First-principles data

## Al3 Ti1 in Cmmm, #65, neutral aluminum vacancy (next to 10 Al and 2 Ti), 36-atom simulation cell
DFT (r2SCAN) results
DOS within ~0.4 eV of E_F: 0.486 states/eV per atom

## Al1 Cu1 in P-1, #2, neutral aluminum vacancy (next to 3 Al and 8 Cu), 30-atom simulation cell
DFT-PBE results
DOS within ~0.4 eV of E_F: 0.246 states/eV per atom

## Ti3PtSi4 in Pm
DFT-PBE results
DOS within ~0.4 eV of E_F: 0.621 states/eV per atom

## Si2 Ta1 Zr1 in R-3m, #166, titanium atom occupying a zirconium lattice site, site fraction 1/7
AM05 results
DOS within ~0.4 eV of E_F: 0.522 states/eV per atom